Task: estimate the scalar-relativistic LDA result for a neutral La atom interacting with a neutral Tl atom in vacuum (lowest electronic state found, classical scattering by the repulsive part of the potential, by centre-of-mass energy) (remark: not checked against measurements).
Answer: σm at 100 eV 6.13 Å², σm at 300 eV 3.97 Å², σm at 1000 eV 2.33 Å² and σm at 3000 eV 1.31 Å²

Task: estimate the scalar-relativistic PBE0 result for a neutral V atom interacting with a neutral Os atom in vacuum (lowest electronic state found, classical scattering by the repulsive part of the potential, by centre-of-mass energy) (remark: not checked against measurements).
Answer: σm at 100 eV 3.86 Å², σm at 300 eV 2.59 Å², σm at 1000 eV 1.52 Å² and σm at 3000 eV 0.829 Å²